{"formula": "orthorhombic CoCuInNi", "sg": "No. 47", "xc": "DFT (r2SCAN)", "remark": "doubtful: the cell and its end members may not have kept one structure", "Ni₂CuIn–Co₂CuIn mixing energy (P4/mmm endmembers as reference) [meV/atom]": 12.64}
{"formula": "orthorhombic Co₃Cu₂In₂Ni", "sg": "No. 69", "xc": "PET-OMat-S (machine-learned potential)", "remark": "doubtful: the cell and its end members may not have kept one structure", "Ni₂CuIn–Co₂CuIn mixing energy (P4/mmm endmembers as reference) [meV/atom]": 10.52}